- cubic YN (100)/orthorhombic P (010) interface: r²SCAN+rVV10 W_sep 0.63 J/m2, minimum atom–atom distance between film and substrate 3.16 Å, potential step due to the interface dipole -1.15 eV
- orthorhombic ScGe₂ (010)/hexagonal Hf₅Al₃N (101̄0) interface: r²SCAN+rVV10 W_sep 3.26 J/m2, minimum atom–atom distance between film and substrate 2.42 Å, junction contact potential 0.33 eV
- hexagonal La (0001) contact to rhombohedral YOF (0001): r²SCAN+rVV10 with HSE06 band edges (remark: this method failed a lab check: a barrier's change between two metals on one substrate) electron injection barrier 1.48 eV, hole injection barrier 5.18 eV
- cubic ZnS (100)/cubic MnSe (100) interface: r²SCAN+rVV10 W_sep 0.95 J/m2, minimum atom–atom distance between film and substrate 2.64 Å, potential step due to the interface dipole 0.27 eV